We ran MS-B86bl on orthorhombic CdSiAsN (space group I2₁2₁2₁) (remark: doubtful: it includes the strain energy of another functional's geometry) and found that its formation energy referenced to the I4̄2d phases of CdSiAs₂ and CdSiN₂ is 165.5 meV per atom.
When monoclinic Cd₂Si₂As₃N (space group C2) is calculated with GGA-PBEsol, the formation energy referenced to the I4̄2d phases of CdSiAs₂ and CdSiN₂ is 94.78 meV per atom.